Calculated properties

When a Ga atom (bonded to 4 O at 1.82 to 1.88 Å) (the lower in coupling of 2 such) in non-crystalline InGaZnO4 formed by cooling at 3 kelvin per picosecond (defect-free, quenched sample 8) is calculated with LAK on r2SCAN geometries (remark: such values missed their lab check; a learned potential made the glass), the quadrupole coupling C_Q of ⁷¹Ga is -15.2 MHz.